Simulation summary

We ran r2SCAN+rVV10+SOC on a sheet of NbW2S4Se2 (space group Cm) (1 layer) and found that its density of states within about 0.2 eV of the Fermi level is 0.318 states/eV per atom.
When Pt5InPb (space group P4/mmm) is calculated with vdW-DF-C09, the density of states within about 0.4 eV of the Fermi level is 0.496 states/eV per atom.
When a (010)-oriented surface of FeNiB2 (space group P21/m) (6.0 Å film) is calculated with PBEsol (remark: doubtful), the mean distance to the nearest neighbour is 1.909 Å, the distance between the film's outermost nuclei is 4.436 Å and the shortest distance between two atoms is 1.752 Å.
When ZrBr3 (space group P63/mcm) is calculated with PBE+D3(BJ) (remark: doubtful), the density of states within about 0.4 eV of the Fermi level is 0.295 states/eV per atom.
We ran PBEsol on a (100)-oriented surface of WMoSi4 (space group C2/m) (15.6 Å film) and found that its mean distance to the nearest neighbour is 2.560 Å, its distance between the film's outermost nuclei is 14.16 Å and its shortest distance between two atoms is 2.512 Å.
When CdGeN2 (space group P3m1) is calculated with PET-OMAD-S (machine-learned potential) (remark: without LO-TO splitting), the highest zone-center phonon is 839 cm⁻¹.
When In2Ga3AlP6 (space group Pm) is calculated with PET-OMat-S (machine-learned potential), the longitudinal speed of sound in a polycrystal is 5.564 km/s, the transverse speed of sound in a polycrystal is 3.177 km/s and the elastic Debye temperature is 371.7 K.
We ran Stillinger-Weber (force field) on Cd2ZnTe3 (space group Cc) and found that its volume is 32 Å³ per atom.
When Sc3AlN4 (space group Pmmm) is calculated with HSE06, the calculated band gap is 1.2 eV.
We ran PBEsol on Ga2Al2As3Sb (space group Pmm2) and found that its formation energy is -0.3 eV per atom.
We ran PBE on Rb2AgInBr3Cl3 (space group Fmm2) (remark: doubtful: it includes the strain energy of another functional's geometry) and found that its energy of mixing from Rb2AgInBr6 and Rb2AgInCl6 in the Fm-3m structure is 4.150 meV/atom.
We ran r2SCAN on Ag replacing Si in stishovite (SiO2) (1 in 8) (remark: doubtful: it includes the strain energy of another functional's geometry) and found that its substitution energy is 11.2 eV.
When TaNbC2 (space group C2/m) is calculated with PBE, the density of states within about 0.4 eV of the Fermi level is 0.339 states/eV per atom.
When a (110)-oriented surface of rock salt ZrN (8.1 Å film) is calculated with PBEsol, the density of states within about 0.2 eV of the Fermi level is 0.492 states/eV per atom.
When Sn replacing Sb in In4P2AsSb (space group P1) (1 in 4) is calculated with PBEsol, the lattice constant a is 4.216 Å, the lattice constant b is 7.489 Å, the lattice constant c is 7.549 Å, the mean distance from the doped site to its 4 nearest neighbours is 2.767 Å and the change in volume per atom is -0.132 %.
When Pb6S5Se (space group P2/m) is calculated with PBE, the shortest distance between two atoms is 2.992 Å.
Experimentally, MoB (I41/amd) has a = 3.11 Å (MoB type) and a density of 8.65 g/cm³ (α). When MoB (space group I41/amd) is calculated with PBE, the lattice constant a is 3.127 Å, the lattice constant c is 17.02 Å, the density is 8.521 g/cm³, the mean distance to the nearest neighbour is 2.097 Å and the shortest distance between two atoms is 1.871 Å.
We ran optB88-vdW on a two-dimensional (2D) nanosheet of In2SeS (space group P63mc) (2 layers) (remark: doubtful) and found that its electron affinity is 5.2 eV.
We ran HSE06@PBE on In2TeSe (space group R3m) (remark: doubtful: the gap is so narrow that the bands may be crossed or inverted) and found that its calculated smallest direct gap is 0.164 eV.
We ran PET-OMat-S (machine-learned potential) on a sheet of PdAs2 (space group I4/mmm) (1 layer) (remark: doubtful: it includes the strain energy of another functional's geometry) and found that its formation energy is 0.0 eV per atom.
We ran PBEsol+D3(BJ) on Te substituting for Br (5-fold site) in tetragonal CsAuBr3 perovskite (space group I4/mmm) (1 in 18) and found that its net spin moment of the cell is 1.001 μB and its largest spin moment on one atom is 0.386 μB.
We ran revTPSS on a (010)-oriented surface of HfPtSi (space group Pnma) (7.8 Å film) (remark: doubtful: it includes the strain energy of another functional's geometry) and found that its surface energy is 2.7 J/m².
We ran PBE on Si2P2S (space group Cmc21) (remark: doubtful: it includes the strain energy of another functional's geometry) and found that its formation energy is -0.3 eV per atom.
When a (110)-oriented surface of chalcopyrite CuInSe2 (space group I-42d) (8.2 Å film) is calculated with r2SCAN (remark: doubtful: it includes the strain energy of another functional's geometry), the surface energy is 0.4 J/m².